Q: What does transition-state theory with Eckart tunneling on PW6B95-D3(BJ)//ωB97X-D3(BJ) give for the gas-phase protolysis HfCl4 + (CH3)3CNH2 → Hf((CH3)3CNH)Cl3 + HCl (remark: the same calculation in ωB97M-V missed its lab check on rates)?
A: The log₁₀ of the second-order rate constant (cm³ molecule⁻¹ s⁻¹) in the infinite-pressure limit at 100 °C is -22.2, the log₁₀ of the second-order rate constant (cm³ molecule⁻¹ s⁻¹) in the infinite-pressure limit at 200 °C is -20.7, the log₁₀ of the second-order rate constant (cm³ molecule⁻¹ s⁻¹) in the infinite-pressure limit at 300 °C is -19.6 and the log₁₀ of the second-order rate constant (cm³ molecule⁻¹ s⁻¹) in the infinite-pressure limit at 400 °C is -18.8.

Task: estimate the r2SCAN ΔSCF on r2SCAN+rVV10 geometries result for a C atom (bonded to N and 3 C; one of 2 alike) of intact adsorbed SiH2(NHtBu)2 on clean monoclinic HfO<sub>2</sub>(-111) surface (θ = 0.76 nm⁻²) (remark: not checked against measurements; at best metastable, as a reacted form is lower).
Answer: core-level C 1s binding-energy shift (relative to C bonded to N and 3 C in gaseous SiH2(NHtBu)2) -0.21 eV, initial-state part of the C 1s shift (relative to C bonded to N and 3 C in gaseous SiH2(NHtBu)2) 0.84 eV and final-state (screening) part of the C 1s shift (relative to C bonded to N and 3 C in gaseous SiH2(NHtBu)2) -1.05 eV

Q: What does RPBE//r2SCAN+rVV10 give for the reaction H* + H* → H2(g) (recombinative desorption) at two bonded surface atoms (In-H and As-H) on otherwise clean InAs(110) (1.57 nm² cell) (remark: not checked against measurements)?
A: The reaction energy with products at infinite separation is -0.37 eV, the reaction energy with products still adsorbed is -0.32 eV and the desorption energy E<sub>des</sub> (gaseous product) is -0.05 eV.

Q: What does rev-vdW-DF2//r2SCAN+rVV10 give for adsorbed atomic N on an α-cristobalite SiO<sub>2</sub>(101) slab with 4.9 NH<sub>2</sub> groups per nm² (coverage 0.61 per nm², reacted: N2H2 (with NH2 from the surface, on Si)) (remark: not checked against measurements; the surface is metastable, as it has a lower form; other products may be lower)?
A: The reaction energy for chemisorption from the gas, with reaction at the surface (negative = exothermic) is -2.79 eV.

Q: What does rev-vdW-DF2 give for PH<sub>3</sub>/MoSi<sub>2</sub>(10-11) (hexagonal phase, Si termination)?
A: The shortest P-Mo distance (adsorbate P, surface Mo) is 2.48 angstrom and the longest phosphorus-hydrogen bond length in the adsorbate is 1.44 angstrom.

Task: estimate the ωB97M-V/C-PCM//B3LYP-D4 result for the aqueous cleavage of the Si-P bond of SiF3-PH2 (a cluster model of phosphorus-doped silicon) by HF2⁻ (3 further explicit waters, etchant at 1 mol/L, associative path) (remark: this method missed its lab check; rough, as its top isn't a saddle).
Answer: largest free energy barrier at 25 °C measured from the reactants or any preceding minimum 39.1 kJ mol⁻¹ and log10 of the pseudo-first-order Eyring rate constant per bond in s⁻¹ at 25 °C and 1 mol/L etchant 5.9

Q: What does r2SCAN-D4//ωB97X-D3(BJ) give for the homogeneous gas-phase protolytic reaction between Rh(CH<sub>3</sub>O)<sub>2</sub>F<sub>4</sub> and CH<sub>3</sub>OH producing Rh(CH<sub>3</sub>O)<sub>3</sub>F<sub>3</sub> and HF (remark: the same calculation in ωB97M-V missed its lab check on activation energies)?
A: The enthalpy of activation at 298 K relative to the separated reactants on the quartet path is 71.1 kJ mol⁻¹.

Q: What does G0W0@ωB97X-D3(BJ)//ωB97X-D3(BJ) give for gaseous MgCl(NHMe) (name: chloro(methylamido)magnesium)?
A: The binding energy of occupied level 1 counted down from the HOMO, degenerate levels counted once is 8.6 eV.

Task: estimate the r2SCAN ΔSCF result for a Si-for-Zr substitution next to a Ga-for-Zr substitution in monoclinic ZrO<sub>2</sub> (charge -1, atom: O with 1 Si at 1.66 Å, 1 Ga at 2.03 Å and 1 Zr at 2.15 Å, 1.7 Å from the defect) (remark: such values missed their lab check).
Answer: O 1s BE shift referenced to the same crystallographic site in the pristine host 0.74 eV, O 1s core-level shift with respect to the site-averaged pristine bulk value 0.51 eV, O 1s initial-state CLS vs. the equivalent site in defect-free bulk 0.23 eV and final-state relaxation contribution to the O 1s BE shift from the perfect-lattice value at the same site 0.51 eV

Q: What does optB86b-vdW on r2SCAN geometries give for vacancy-assisted Rh migration in hexagonal V<sub>2</sub>AlC (P6<sub>3</sub>/mmc) (substitutional on the Al site, paired with V_Al) (remark: the same calculation in r2SCAN missed its lab check)?
A: The diffusion activation energy at constant vacancy concentration is 1.00 eV.

Task: estimate the rev-vdW-DF2 result for atomic I on Si-terminated tetragonal WSi<sub>2</sub>(112) with 6.4 I per nm² preadsorbed (periodic surface cell of 1.24 square nanometres) (remark: the surface itself rearranges).
Answer: shortest I-Si distance (adsorbate I, surface Si) 2.56 angstrom and shortest I-W distance (adsorbate I, surface W) 2.83 angstrom

Q: What does TASK give for C_i near the Al<sub>2</sub>O<sub>3</sub>/4H-SiC(0001) interface (1.0 Å into the amorphous Al2O3 from interface 1, the Si face, (0001), of 4H-SiC against Al2O3, bonded to 1 O + 1 Si at charge +2, bonded to 1 Al + 1 H + 1 O + 1 Si at charge -2) (remark: one site in one model; includes a wider rearrangement of the stack; the same calculation in HSE06 missed its lab check)?
A: The U_eff (q = +1) is 1.01 eV.